## H interstitial in amorphous In-Sn-Zn-O (In:Sn:Zn = 1:1:1)
DD-PBE0 results
remark: a learned potential made the glass; not checked against measurements; some of its traps are shallow in r2SCAN, and may ionise in a larger cell
std. dev. across sites of the relative energy of OH with two neighboring trapped electrons vs. the hydride (charge -1): 0.74 eV

## H interstitial in an amorphous In-Sc mixed oxide (In:Sc = 5:1 by moles of metal)
DD-PBE0 results
remark: a learned potential made the glass; not checked against measurements; some of its traps are shallow in r2SCAN, and may ionise in a larger cell
std. dev. across sites of the relative energy of OH with two neighboring trapped electrons vs. the hydride (charge -1): 0.48 eV